DFT results

crystal	symmetry	case	experiment	functional	remark	result
tungsten (W)	No. 229	(7 5 0)-oriented surface, vicinal to (110), no surface reconstruction	W (Im-3m): mean surface energy 2.9 J/m²	DFT-PBEsol	not checked against measurements	specific surface energy 3.88 J m⁻²
slab model of the cubic ZrO2 (111) surface (Fm-3m, free-standing, 4 cation layers)	-	symmetry-restricted, without adsorbates	-	one-shot HSE06 on r2SCAN+rVV10 orbitals and geometries	not checked against measurements; keeps its phase only while its symmetry is held	specific surface energy (mean of both faces) 0.97 J m⁻²; energy above the bulk monoclinic (P21/c) polymorph 511.7 meV per cation
NiAl	Pm-3m	(100) surface, outer planes as cut: Ni/Al/Ni/Al at depths of 0.0/1.4/2.9/4.3 Å	-	RPBE//rev-vdW-DF2	not checked against measurements	specific surface energy (at mid-range chemical potentials) 2.28 J m⁻²
a free-standing (111) film of 5 cation layers cut from polar orthorhombic (Pca21) HfO2	-	polar axis c, with 4 H2O taken up on each face and 1 × (H⁺ taken off on the positive face and H⁺ added on the negative face) per 45 Å² cell	-	LDA on r2SCAN+rVV10 geometries	not checked against measurements	specific surface energy (mean of both faces, relative to the crystal and free H2O at 0 K) -0.75 J m⁻²; E_rel w.r.t. monoclinic P21/c bulk and H2O(g) at 0 K -160.4 meV per cation; E_rel of the parent crystal (reference: bulk monoclinic P21/c) 48.6 meV per cation; energy change per cell on H2O uptake, relative to the bare film (negative if favourable) -13.537 eV
polar o-phase (Pca21) Hf0.5Zr0.5O2 (010) film with 6 layers of metal ions and vacuum on both sides	-	polarization along the c axis, alternating Hf/Zr layers, coverage of 2 NH3 per 27 Å² on each surface	-	LDA on r2SCAN+rVV10 geometries	not checked against measurements	specific surface energy (mean of both faces, relative to the crystal and free NH3 at 0 K) 0.03 J m⁻²; E_rel w.r.t. monoclinic P21/c bulk and NH3(g) at 0 K 51.5 meV per cation; E_rel of the parent crystal (reference: bulk monoclinic P21/c) 43.3 meV per cation; binding energy per adsorbed NH3 relative to the pristine film (negative for favorable binding) -1.654 eV
a free-standing (100) film of 6 cation layers cut from anatase (I41/amd) TiO2	-	bare	-	one-shot HSE06 on r2SCAN+rVV10 orbitals and geometries	not checked against measurements	specific surface energy (mean of both faces) 0.67 J m⁻²
scandium monosilicide (ScSi)	No. 63	(1 1 1)-oriented surface, outer planes as cut: Sc/Sc/Si/Si at depths of 0.0/0.6/0.7/2.5 Å, axes: 4.0 × 9.9 × 3.7 Å	-	RPBE//rev-vdW-DF2	not checked against measurements	specific surface energy (at mid-range chemical potentials) 1.88 J m⁻²
titanium monosilicide (TiSi)	No. 62	(1 1 0)-oriented surface, outer planes as cut: Ti/Ti/Si/Si at depths of 0.0/0.5/0.9/1.2 Å, axes: 6.5 × 3.6 × 5.0 Å	-	optB88-vdW//rev-vdW-DF2	not checked against measurements	specific surface energy (at mid-range chemical potentials) 2.43 J m⁻²
a free-standing (0001) film of 4 cation layers cut from wurtzite (P63mc) ZnO	-	2×2 cell, with 1 × (O²⁻ added on the positive face and O²⁻ taken off on the negative face) per 36 Å² cell	-	LDA on r2SCAN+rVV10 geometries	not checked against measurements	specific surface energy (mean of both faces) 1.64 J m⁻²; energy relative to bulk wurtzite (P63mc) 463.2 meV per cation; E_vac(P+ face) − E_vac(P− face) -0.14 eV
nickel disilicide (NiSi2)	No. 225	(1 1 1)-oriented surface, outer planes as cut: Ni/Si/Si/Ni at depths of 0.0/0.8/2.4/3.1 Å	-	optB88-vdW//rev-vdW-DF2	not checked against measurements; in this method the crystal is unstable against its neighbouring phases	specific surface energy (at mid-range chemical potentials) 1.79 J m⁻²
(1 1 1)-oriented AlCu surface	No. 12	outer planes as cut: Cu/AlCu/Cu/Al2 at depths of 0.0/0.3/0.7/1.4 Å, axes: 12.1 × 4.1 × 6.9 Å	-	r2SCAN+rVV10//rev-vdW-DF2	not checked against measurements	specific surface energy (at mid-range chemical potentials) 1.90 J m⁻²
free-standing (11-20)-cut membrane of corundum-structured Ga2O3 (R-3c) comprising 7 cationic layers	-	hkl relative to a 5.0 Å × 5.0 Å × 13.4 Å cell, unpassivated	-	PBEsol on r2SCAN+rVV10 geometries	not checked against measurements	specific surface energy (mean of both faces) 1.46 J m⁻²; energy relative to the bulk β (C2/m) phase 276.6 meV per cation; energy of the crystal that it was cut from relative to the bulk β (C2/m) phase 24.7 meV per cation; magnitude of the vacuum potential step across the slab 0.00 eV
nickel monosilicide (NiSi)	No. 62	(0 1 1)-oriented surface, outer planes as cut: Si2/Si2/Ni2/Ni2 at depths of 0.0/1.0/1.7/2.1 Å, axes: 5.2 × 3.4 × 5.6 Å	-	optB88-vdW//rev-vdW-DF2	not checked against measurements; the surface reconstructs far from this termination	specific surface energy (at mid-range chemical potentials) 1.81 J m⁻²
copper (Cu)	No. 225	(11 9 -1) facet, vicinal to (110), no surface reconstruction	-	RPBE on rescaled PBEsol geometries	not checked against measurements	specific surface energy 1.33 J m⁻²
a free-standing (110) film of 8 cation layers cut from cubic (fluorite, Fm-3m) CeO2	-	with 6 H2O taken up on each face per 42 Å² cell	-	one-shot HSE06 on r2SCAN+rVV10 orbitals and geometries	the same calculation in r2SCAN+rVV10 missed its lab check	specific surface energy (mean of both faces, relative to the crystal and free H2O at 0 K) -0.53 J m⁻²; binding energy per adsorbed H2O relative to the pristine film (negative for favorable binding) -0.735 eV
zirconium trialuminide (ZrAl3)	No. 139	(1 0 1)-oriented surface, outer planes as cut: Al/Al/Zr/Al at depths of 0.0/0.5/1.0/1.5 Å, axes: 4.0 × 4.0 × 17.3 Å	-	RPBE//rev-vdW-DF2	not checked against measurements	specific surface energy (at mid-range chemical potentials) 1.50 J m⁻²
vanadium disilicide (VSi2)	No. 180	(11-22)-oriented surface, outer planes as cut: VSi2/Si/VSi/VSi2 at depths of 0.0/1.2/1.3/1.6 Å	-	optB88-vdW//rev-vdW-DF2	not checked against measurements	specific surface energy 2.31 J m⁻²
vanadium trialuminide (VAl3)	No. 139	(2 1 3)-oriented surface, outer planes as cut: Al/V/Al/Al at depths of 0.0/0.4/0.7/1.1 Å, axes: 3.8 × 3.8 × 8.3 Å	-	r2SCAN+rVV10//rev-vdW-DF2	not checked against measurements	specific surface energy (at mid-range chemical potentials) 2.14 J m⁻²
molybdenum disilicide (MoSi2)	-	(2 2 -1) facet, C11b structure, unreconstructed, vicinal to (110), lowest-energy edge termination in PBEsol at midway chemical potentials, whose least coordinated atom is Si with 5 neighbours, with 1 more Si atom per period than the crystal and its terraces would have	-	DFT-PBEsol	not checked against measurements	specific surface energy (chemical potentials midway between the pure elements' limits) 2.46 J m⁻²
rhodium silicide (RhSi)	No. 62	(1 0 2)-oriented surface, outer planes as cut: Si/Rh/Si/Rh at depths of 0.0/0.1/0.4/0.9 Å, axes: 5.6 × 3.1 × 6.4 Å	-	rev-vdW-DF2	not checked against measurements	specific surface energy 2.71 J m⁻²
freestanding (110)-oriented film of rocksalt AlN (Fm-3m, 10 cation layers thick)	-	zero adsorbate coverage	-	r2SCAN on r2SCAN+rVV10 geometries	not checked against measurements	specific surface energy (mean of both faces) 3.55 J m⁻²; energy relative to bulk wurtzite (P63mc) 839.7 meV per cation; energy of the crystal that it was cut from relative to the bulk wurtzite (P63mc) phase 331.0 meV per cation; magnitude of the vacuum potential step across the slab 0.01 eV
CuAl2	I4/mcm	(111) surface, outer planes as cut: Al/Cu2/Al/Al2 at depths of 0.0/0.2/0.4/1.0 Å, axes: 6.0 × 6.0 × 4.9 Å	-	optB88-vdW//rev-vdW-DF2	not checked against measurements	specific surface energy (at mid-range chemical potentials) 1.24 J m⁻²